First-principles data

Pb8TeSSe6 [P2/m]
functional: DFT (r2SCAN)
mixing energy relative to Pb4SSe3 and Pb4TeSe3 in the R-3m structure: 7.947 meV per atom